formula; space group; theory; bulk modulus [GPa]
GaIn₄Sb₅; Imm2; PET-OMAD-S (machine-learned potential); 41